DFT results

fcc Cu Σ13 (431)[$\bar{1}$11] symmetric tilt grain boundary containing Ta, one solute atom per 0.98 nm² by r2SCAN meta-GGA (remark: not checked against measurements) -> solute segregation energy at the as-cleaved fracture surface, no redistribution to more stable sites, relative to a substitutional site in bulk Cu (negative means attraction to the surface) 0.33 eV